Calculations on the reaction Ru(dmpd)2 → C14H21Ru* + H* (by C-H scission; Ru(dmpd)2 = bis(2,4-dimethylpentadienyl)ruthenium) at a full inhibitor layer of aniline (bound by aniline → C6H6N* + ½ H2; 1.9 per nm²) on bare Ru(0001) (1.57 nm² cell) with r2SCAN+rVV10 yield a Bader charge of the reacting C atom at the transition state of -0.29 e and a Bader charge of the reacting H atom at the transition state of -0.04 e.
With r2SCAN+rVV10, we obtain for the reaction [C4H6O2]H* + RuO4 → [C4H6O2]ORuO2(OH)* at a full inhibitor layer of butanoic acid (bound by nPrCOOH + OH* → C4H7O2* + H2O; 3.4 per nm²), less one molecule per cell, on a-SiO2 with an OH site density of 4.1 sites/nm² (supercell area of 1.45 nm²) (remark: one patch of a glass that a learned potential made; the slab has a lower form) a Bader charge of the reacting C atom at the transition state of -0.10 e and a Bader charge of the reacting H atom at the transition state of 0.44 e.